Computed values

When Ag2V2O7 in C2/m, #12 is calculated with r²SCAN, the electron effective mass is 2.70 electron masses.

When C4H5O3F3 in P-1, #2 is calculated with r²SCAN+rVV10, the electron effective mass is 13.00 electron masses.

We ran r²SCAN+rVV10 on C14H8S2 in P2_1/c, #14 and found that its electron effective mass is 2.80 electron masses.

We ran r²SCAN on LiBeN in P2_1/c, #14 and found that its electron effective mass is 0.58 electron masses.

When Li4GaF7 in F-43m is calculated with r²SCAN, the electron effective mass is 0.67 electron masses.

We ran r²SCAN+rVV10 on SeS2 in P1, #1 and found that its electron effective mass is 1.30 electron masses.

When MgSnTeO6 in P321, #150 is calculated with r²SCAN, the electron effective mass is 0.35 electron masses.

We ran r²SCAN+U+rVV10 on CsMnCl3 in Pm-3m and found that its electron effective mass is 0.59 electron masses.